DD-r2SCAN gives a Mg-on-Hf substitution complexed with interstitial H in m-hafnium dioxide (spin-polarized, total moment 0 μB at charge state +1 and 1 μB at charge state 0) (remark: one charge is never the lowest (negative U)) a (1+/0) CTL above the VBM of 1.65 eV and a (1+/0) CTL below the CBM of 4.93 eV.
DFT (r2SCAN) predicts that P on O's site in β-Ga2O3 [C2/m] (on the O site with 4 Ga neighbours at a mean 2.01 Å, net spin 0 μB at charge +5 and 1 μB at charge +4) (remark: it has rearranged away from the named sites; the same atoms are lower as another defect; one charge is never the lowest (negative U); an unsure charge correction; the host also self-traps holes; from an extrapolated curve; such barriers missed their lab check, and real ones can be far lower) has a Marcus barrier for hole capture in charge state +4 of 0.00 eV.
DFT (PBEsol) predicts that cleavage through a sheet of Ta on Co sites in the (0001) plane of Co [P63/mmc] (4.78 Ta per nm² or 1 per 4 primitive cells of the plane, neutral cell, cut between atomic planes 1.98 Å apart) has an unrelaxed E_sep (opening δ = 2.2 Å) of 4.821 J/m2 and a rigid separation energy in the large-separation limit of 5.216 J/m2.
DFT (r2SCAN) gives a Ga atom (neighbours O at 1.82, 1.83 and 1.90 Å; H at 1.57 Å; nearest metal In at 3.19 Å; 1.57 Å from the defect) at an O vacancy holding one H (charge -1; as H on metal; the missing O was bonded to 1 In and 2 Ga; nearest metals Ga at 1.8 Å, In at 2.4 Å, Ga at 2.8 Å, In at 3.4 Å and Ga at 3.5 Å) in non-crystalline In–Ga–Zn oxide with [In]:[Ga]:[Zn] = 3:2:1 (remark: such values missed their lab check; a learned potential made the glass; it may ionize in a larger cell; metals trap two of the electrons, and in HSE06 such forms are almost never as stable as charge +1) a ⁷¹Ga NMR quadrupolar coupling parameter C_Q of 16.9 MHz and an asymmetry parameter η of the electric field gradient tensor of 0.62.
RPBE on r2SCAN geometries predicts that Pd migration by the vacancy mechanism in NbN [P-6m2] (on N's site, paired with a vacancy of N) (remark: not checked against measurements; an upper bound; activation energies built on it missed their lab check) has an in-plane migration barrier, (001) plane of 2.91 eV, an upper limit on the migration energy for diffusion in all three dimensions of 3.90 eV and an energy of the highest solute–vacancy exchange transition state above the lowest-energy solute–vacancy pair of 0.92 eV.
transition-state theory with Eckart tunneling on ωB97M-V//ωB97X-D3(BJ) predicts that the gas-phase OA reaction Rh(hfac)(CO)₂ + Si₂H₆ ⟶ Rh(SiH₃)₂(hfac)(CO)₂ (hfac: hexafluoroacetylacetonate) (remark: this method missed its lab check on rates; may be far slower at low pressure) has a log10(k∞/k_coll) at 100 °C of -15.0, a log10(k∞/k_coll) at 200 °C of -13.0, a log10(k∞/k_coll) at 300 °C of -11.7 and a log10(k∞/k_coll) at 400 °C of -10.7.
harmonic transition-state theory on RPBE//rev-vdW-DF2 predicts that the reaction MoO2(acac)2* → MoO2(CH3C(O)CC(CH3)O)(acac)* + H* on Mo(110) precovered with 9.1 O per nm² (1.75 nm² cell, acac: acetylacetonate) (remark: the barrier may be too high, as the path starts above the reactants' lowest state; may be too fast, as any rise to the separated fragments isn't counted) has a log10 of the rate constant of the forward reaction in s⁻¹ at 200 °C of 0.6, a log10 of the rate constant of the forward reaction in s⁻¹ at 300 °C of 2.8, a log10 of the rate constant of the forward reaction in s⁻¹ at 400 °C of 4.4 and a log10 of the reactive sticking probability at 300 °C, assuming no blocking by the layer of -8.5.
RPBE on r2SCAN+rVV10 geometries gives a short-circuited Mo(110)/Hf₀.₅Zr₀.₅O₂(001)/Mo(110) capacitor with a polar Pca2_1 film (abrupt-interface single-domain slab with 8 cation planes, ordered cation arrangement, +1% equibiaxial strain, film lattice imposed in plane on bcc Mo, zero of polarization at cubic fluorite) (remark: the same calculation in r2SCAN+rVV10 missed its lab check; includes any change in the interface's bonding) a change in the interfacial barrier EC − EF on ferroelectric switching (P away from minus toward the electrode) of 0.17 eV.